{"formula": "coherent epitaxial Nb film on Mg(0001)", "case": "3-monolayer film", "xc": "r2SCAN+rVV10", "work function [eV]": 4.15, "shortest distance from the first layer to substrate Mg [Å]": 3.05, "magnitude of the top layer's Hirshfeld spin moment per atom [μB]": 0.70, "top layer's d-band centre relative to the Fermi level [eV]": 0.87}
{"formula": "gas-phase reaction ScHCl2 → ScCl2 + H", "xc": "PBE0-D3(BJ)", "remark": "not checked against measurements", "bond dissociation enthalpy at 298 K [kJ/mol]": 275.8, "reaction entropy at 298 K and 1 bar [J/(mol K)]": 105}
{"formula": "low quartz (SiO2)", "case": "Sc incorporated on the Si sublattice, net magnetization 1 μB (q = 0), 0 μB (q = -1)", "xc": "HISS", "remark": "the carrier changes its orbital on the way; from an extrapolated curve; such barriers missed their lab check, and real ones can be far lower", "classical capture barrier from the configuration-coordinate curves (hole capture at charge -1) [eV]": 0.08}
{"formula": "reaction Mo(CH2CHCH2)(Cp)* → Mo(CH2CHCH2)* + (Cp)* on Mo(111)", "xc": "harmonic transition-state theory on RPBE//rev-vdW-DF2", "remark": "DFT didn't follow the whole path", "log10 of the forward rate constant in s⁻¹ (200 °C)": 2.8, "log10 of the forward rate constant in s⁻¹ (300 °C)": 4.5, "log10 of the forward rate constant in s⁻¹ (400 °C)": 5.7, "log10 of the backward rate constant in s⁻¹ (300 °C, per site at unit coverages)": -1.2}
{"formula": "polar Pca2₁ phase of Hf0.5Zr0.5O2 with 6.25 cat.% Sc and compensating vacancies on 1.56% of O sites", "case": "(001) film, εxx = εyy = 0%, single SQS cell (Hf15Zr15Sc2O63)", "xc": "HSE06 on r2SCAN+rVV10 geometries", "remark": "not checked against measurements", "computed band gap (counting any defect levels) [eV]": 5.03}
{"formula": "rearranged OH-bearing amorphous InGaZnO4 slab with 5.2 Cl atoms per nm² in place of OH", "case": "removal of one surface atom as InCl3(g), A = 1.16 nm² per surface cell", "xc": "HSE06//r2SCAN+rVV10", "remark": "not checked against measurements; a rebuilt layer, which a real surface needn't reach; an upper bound; one patch of a glass that a learned potential made", "removal energy (at the easiest site found, with any ligands taken from the surface) [eV]": 4.87}
{"formula": "3C-SiC", "case": "Cd incorporated on the Si sublattice, 1×10²⁰ cm⁻³ of defects in the -2 charge state, neglecting phonon-carrier scattering", "xc": "PBEsol (partly with r2SCAN force constants) + T-matrix and Boltzmann transport", "remark": "the same calculation in r2SCAN missed its lab check on dopants that give free carriers; the defect's scattering is probably a little low; may not be converged in the phonon mesh; from a small supercell, whose images affect the defect strongly", "lattice thermal conductivity at 200 K [W/(m K)]": 248, "lattice thermal conductivity at 400 K [W/(m K)]": 152, "lattice thermal conductivity at 600 K [W/(m K)]": 110}
{"formula": "c-Si", "case": "substitutional In next to an interstitial C atom, charge 0, spin 1/2, about Cs symmetry, nucleus: Si with 1 C at 1.80 Å, 3 Si at 2.33 to 2.48 Å and 1 In at 3.02 Å, 1.8 Å from the atom with the most spin", "xc": "r2SCAN on HSE06 geometries", "remark": "sensitive to the k-mesh", "net spin on the atom (in its Voronoi cell) [electrons]": 0.002}